clean (0001) surface of β-Si3N4, reacted SiF4 (split into F3Si (on N and Si) and F (on Si)), at a coverage of 0.67/nm² | r2SCAN on r2SCAN+rVV10 geometries (remark: the surface is metastable, as it has a lower form; other products may be lower) | ΔVL on adsorption with respect to the adsorbate-free substrate -0.01 eV
clean silicon (111) surface with its 2×2 adatom–rest-atom reconstruction, intact adsorbed acetylacetone (enol), at a coverage of 0.65/nm² | r2SCAN on r2SCAN+rVV10 geometries (remark: the real surface's full reconstruction is left out; at best metastable, as a reacted form is lower) | ΔVL on adsorption with respect to the adsorbate-free substrate -0.26 eV
bare Ge(100) slab with p(2×2) dimer buckling, intact adsorbed Zr(NMe2)4, at a coverage of 0.78/nm² | r2SCAN on r2SCAN+rVV10 geometries | ΔVL on adsorption with respect to the adsorbate-free substrate -1.32 eV
silanol-terminated SiO2 (α-cristobalite, (101) face) with 4.9 single ≡Si–OH sites per nm², intact adsorbed HfCp2Cl2, at a coverage of 0.61/nm² | r2SCAN on r2SCAN+rVV10 geometries | ΔVL on adsorption with respect to the adsorbate-free substrate -0.25 eV